Simulation summary

LaPtRhGe2 (lanthanum platinum rhodium germanide) (space group P4/nmm), (100) surface plane, 8.5 Å thick | r2SCAN | average nearest-neighbour interatomic distance 2.588 Å | film thickness measured between the outermost atomic centers 6.915 Å | smallest interatomic separation 2.400 Å
intermetallic Sr2AgAl(010) surface (space group P2_1/m), 9.3 Å thick | r2SCAN | average nearest-neighbour interatomic distance 2.953 Å | film thickness measured between the outermost atomic centers 7.130 Å | smallest interatomic separation 2.543 Å
Ba2SrIn2As4 (barium strontium indium arsenide) (space group C2/m), (010) surface plane, 6.5 Å thick | PBEsol | average nearest-neighbour interatomic distance 2.772 Å | film thickness measured between the outermost atomic centers 5.547 Å | smallest interatomic separation 2.383 Å
BaAuBiSe3 (barium gold bismuth selenide) (space group P2_1/m), (010) surface plane, 6.4 Å thick | PBEsol | average nearest-neighbour interatomic distance 2.709 Å | film thickness measured between the outermost atomic centers 4.945 Å | smallest interatomic separation 2.485 Å
Cs2PbCl2At2(100) surface (space group I4/mmm), 11.3 Å thick | HSE06 | average nearest-neighbour interatomic distance 3.147 Å | film thickness measured between the outermost atomic centers 8.931 Å | smallest interatomic separation 2.701 Å
Sc4RuZnGa2 (space group R-3m), (10-10) surface, 6.7 Å film | r2SCAN | average nearest-neighbour interatomic distance 2.706 Å | film thickness measured between the outermost atomic centers 5.504 Å | smallest interatomic separation 2.502 Å
Ga3NP2(010) surface (space group Imm2), 5.5 Å thick | HSE06 | average nearest-neighbour interatomic distance 2.106 Å | film thickness measured between the outermost atomic centers 4.093 Å | smallest interatomic separation 1.970 Å
AgCu2Al2 (space group P4/mbm), (100) surface, 3.6 Å film | r2SCAN | average nearest-neighbour interatomic distance 2.520 Å | film thickness measured between the outermost atomic centers 2.463 Å | smallest interatomic separation 2.485 Å
Ba2Ir2BGe2(010) surface (space group C2/m), 10.7 Å thick | r2SCAN | average nearest-neighbour interatomic distance 2.401 Å | film thickness measured between the outermost atomic centers 9.007 Å | smallest interatomic separation 1.930 Å
HfSnSe2Te2(100) surface (space group C2/m), 12.5 Å thick | PBEsol | average nearest-neighbour interatomic distance 2.770 Å | film thickness measured between the outermost atomic centers 10.01 Å | smallest interatomic separation 2.648 Å
intermetallic Au3Cu7(100) surface (space group C2/m), 19.9 Å thick | r2SCAN | average nearest-neighbour interatomic distance 2.598 Å | film thickness measured between the outermost atomic centers 18.48 Å | smallest interatomic separation 2.567 Å
Y3PSe2 (space group P-3m1), (11-20) surface, 8.0 Å film | r2SCAN | average nearest-neighbour interatomic distance 2.773 Å | film thickness measured between the outermost atomic centers 6.302 Å | smallest interatomic separation 2.676 Å